Simulation summary

BEEF-vdW gives AgHfGe2 in P4/nmm, #129 an E_form of -0.23 eV per atom.
PET-OMAD-S (machine-learned potential) predicts that Ba2Ag4InGe3 in P-4m2 has an E_form of -0.31 eV per atom.
DFT (PBEsol) predicts that NiScNS in P4/mmm, #123 has an E_form of -0.92 eV per atom.
rev-vdW-DF2 predicts that SnTaMoS6 in P3m1 has an E_form of -0.75 eV per atom.
r2SCAN-L predicts that Nb3Cr2Mo4 in P-3m1 has an E_form of 0.05 eV per atom.
optB86b-vdW gives C15 Ru2Pu (remark: doubtful: it includes the strain energy of another functional's geometry) an E_form of -0.23 eV per atom.
DFT-LDA gives CoIrLaSi2 in I-4m2, #119 an E_form of -0.92 eV per atom.
vdW-DF-cx gives Ga4MgCa in P6/mmm, #191 (remark: doubtful: it includes the strain energy of another functional's geometry) an E_form of -0.35 eV per atom.
SevenNet-l3i5 (machine-learned potential) gives Sn3Ag2Ba in P6/mmm, #191 an E_form of -0.31 eV per atom.
HSE06 hybrid DFT gives W6NbTa in Cmmm, #65 an E_form of -0.07 eV per atom.
revTPSS gives Cd3Zn2S3Te2 in R3m, #160 (remark: doubtful: it includes the strain energy of another functional's geometry) an E_form of -0.45 eV per atom.
r2SCAN+D3(BJ) predicts that Cu3Sc3SeS5 in P31m, #157 (remark: doubtful: it includes the strain energy of another functional's geometry) has an E_form of -1.52 eV per atom.